When a B–vacancy defect pair (B_Ga–V_As) in zinc-blende gallium arsenide (C3v-symmetric defect, net charge +3) is calculated with r²SCAN, the mean distance from B to 3 As neighbours (for the defect's B, 64-site cell, one k-point) is 2.055 Å and the net spin moment is 0 μB.